DFT results

ordered AuSeBr0.25Cl0.75 (P1) was studied in r2SCAN+D3(BJ), where its calculated E_g equals 0.61 eV.